Computed values

When the (101) face of ordered Ta0.8Nb0.2Mo (P4/mmm, No. 123) (9.4 Å film) is calculated with HSEsol (remark: doubtful: it includes the strain energy of another functional's geometry), the surface energy is 3.6 J/m2.
We ran r2SCAN+SOC on the (100) face of ordered In0.2Al0.8N (I-4, No. 82) (7.1 Å film) and found that its surface energy is 3.6 J/m2.
We ran r²SCAN on the (11-20) face of BaRhTeO6 (P312, No. 149) (10.5 Å film) and found that its surface energy is 1.0 J/m2.
We ran BEEF-vdW on the (110) face of cesium chromium telluride Cs4CrTe4 (I-42m, No. 121) (10.6 Å film) (remark: doubtful: it includes the strain energy of another functional's geometry) and found that its surface energy is 0.2 J/m2.
When the (110) face of intermetallic Ag2CuAl4 (Imm2, No. 44) (11.3 Å film) is calculated with HSE06 (remark: doubtful: it includes the strain energy of another functional's geometry), the surface energy is 0.6 J/m2.
We ran PBEsol+SOC on the (100) face of praseodymium copper antimonide PrCuSb2 (P4/nmm, No. 129) (4.3 Å film) and found that its surface energy is 0.9 J/m2.
When the (010) face of lithium tantalate (Cmcm, No. 63) (15.1 Å film) is calculated with SCAN (remark: doubtful: it includes the strain energy of another functional's geometry), the surface energy is 3.3 J/m2.
We ran r2SCAN+rVV10 on the (110) surface of Ti3Ni2 (P4/mmm) (4.2 Å film) and found that its surface energy is 2.0 J/m2.
We ran SG4 on the (010) face of RbGeF2Cl (P21/m, No. 11) (12.0 Å film) (remark: doubtful: it includes the strain energy of another functional's geometry) and found that its surface energy is 0.1 J/m2.
We ran r2SCAN+rVV10 on the (110) face of intermetallic Ir3Ni (P4/mmm, No. 123) (5.7 Å film) and found that its surface energy is 3.5 J/m2.
When the (001) face of scheelite-type barium molybdate (I41/a, No. 88) (9.5 Å film) is calculated with GGA-PBEsol, the surface energy is 0.4 J/m2.
We ran r2SCAN+D3(BJ) on the (110) surface of half-Heusler LiZnAs (F-43m) (4.2 Å film) and found that its surface energy is 0.7 J/m2.
When the (100) surface of La3Co (Pnma) (6.9 Å film) is calculated with SOGGA (remark: doubtful: it includes the strain energy of another functional's geometry), the surface energy is 1.1 J/m2.
When the (100) face of ordered Mg0.25Zn0.75O (I4/mmm, No. 139) (6.4 Å film) is calculated with r2SCAN+D4, the surface energy is 1.1 J/m2.
We ran r2SCAN+SOC on the (10-10) face of cesium hexachlorostannate (P-3m1, No. 164) (18.7 Å film) and found that its surface energy is 0.1 J/m2.
We ran vdW-DF2 on the (110) face of intermetallic TiTaNbRu3 (P4mm, No. 99) (8.6 Å film) (remark: doubtful: it includes the strain energy of another functional's geometry) and found that its surface energy is 1.9 J/m2.